Computed values

* EuGe(BO3)2 (space group R-3): DFT-HSE06 computed band gap 2.43 eV
* NbV2Rh3 (space group P4/mmm): DFT-r2SCAN spectral width of the indefinite-permittivity range 0.00 eV, average imaginary part of the interband relative permittivity (800–2500 nm) 46
* PrCo2Ge2 (space group I4/mmm, #139): DFT-r2SCAN ε_2 at 3 eV excluding the intraband (Drude) term 10, ε_2 at 5 eV excluding the intraband (Drude) term 10
* Li3YPu2S6 (space group C2/m, #12): DFT-r2SCAN electric field gradient V_zz at Y 1.22 ×10²¹ V/m², η_Q(Y) 0.02
* C6H2Cl3I (space group P21/c, #14): r²SCAN+rVV10 mean Bader charge on carbon atoms 0.04 e, mean Bader charge on hydrogen atoms 0.11 e, mean Bader charge on iodine atoms 0.22 e, mean Bader charge on chlorine atoms -0.22 e
* Rb2YIO6 (space group R-3m, #166): DFT-r2SCAN electron band mass 1.10 mₑ
* Ca2Zn7Al (space group P-4m2): DFT-r2SCAN mean Bader charge on calcium atoms 1.40 e, mean Bader charge on zinc atoms -0.51 e, mean Bader charge on aluminum atoms 0.79 e
* Pd6PtBi2 (space group C2/m, #12): DFT-r2SCAN bare Drude plasma energy 3.92 eV, minimum unscreened plasma energy over polarizations 3.46 eV, plasmonic quality factor −ε_1/ε_2 at 633 nm 0.30, α_s (opaque sample) 36 %, luminous transmittance of a 10 nm thick film 23 %, spectral width of the indefinite-permittivity range 0.00 eV
* BaLaAuS3 (space group Cmcm, #63): r²SCAN+rVV10 Ba 5p electron count per atom (filled states) 6.0, mean energy of the filled barium 5p states measured from the valence band edge -12.50 eV, La 5d electron count per atom (filled states) 1.9, La 4f electron count per atom (filled states) 0.2, mean energy of the filled lanthanum 4f states measured from the valence band edge -1.36 eV, Au 5d electron count per atom (filled states) 9.7
* LaPt4P6 (space group C2/c): DFT-r2SCAN mean Bader charge on lanthanum atoms 1.70 e, mean Bader charge on platinum atoms -0.43 e, mean Bader charge on phosphorus atoms 0.01 e
* TaNbCrFe (space group F-43m, #216): DFT-r2SCAN DOS at E_F with SOC 0.39 per eV per atom, atomization energy per atom with SOC 5.43 eV atom⁻¹
* La3Rh2Cu2Ge2Si2 (space group Immm, #71): DFT-r2SCAN elastic modulus c44 64.7 GPa, elastic modulus c55 63.4 GPa, elastic modulus c66 78.6 GPa